DFT results

BaFO₄PZn (#14) was studied in HSE06, where its calculated energy band gap equals 6.14 eV.

CuLa₈Na₃Nb₄O₂₄(111) (#2) was studied in r²SCAN (remark: may be polar), where its γ_surf equals 1.04 J m⁻².

CIn₂Ta₂(0001) (#194) was studied in r²SCAN, where its work function φ equals 4.14 eV.

D88 Si₃Ti₅(10-12) was studied in r²SCAN, where its work function φ equals 4.08 eV. As measured, Si3Ti5 (P63/mcm) has a work function of 3.71 eV.

Within r²SCAN, Ti3Al2C2 (R-3m) is found to have a formation energy from the elements of -0.71 eV per atom.

Within r2SCAN+rVV10, BaO₄Zn₃ (#166) is found to have a calculated direct gap Eg^dir of 1.94 eV.

Within r²SCAN, Al₂CoLi (#123) is found to have a total magnetic moment per atom of 0.00 Bohr magnetons per atom.

N₃Te₆Y₇ (#162) was studied in r2SCAN+rVV10, where its shear modulus equals 27 GPa and its elastic modulus equals 70 GPa.

Within r²SCAN, Mo₄Re₂Se₈Sr (#2) is found to have a formation energy from the elements of -0.82 eV per atom.

Within r²SCAN, the (111) surface of TiW2Au (P42/mmc) is found to have a γ_surf of 2.53 J m⁻².

Within r2SCAN+rVV10, the Cuᵢ defect in ordered Rb₃.₅Li₀.₅Hf₁₁Te₂₄ (#1) is found to have a volume occupied by a single inserted Cu atom of -2.3 Å³ and a difference in total cell magnetic moment (with minus without one interstitial Cu atom) of 0.00 μB.

An isolated Cu impurity in SiTa₂V₃ (#194) was studied in r²SCAN, where its dilute heat of solution of Cu equals 0.01 eV, its solution energy of Cu referenced to its chemical potential at saturation equals 0.05 eV, its volume change per Cu solute atom equals -0.7 Å³ and its enthalpy of solution at saturation relative to that from the pure element equals 0.04 eV.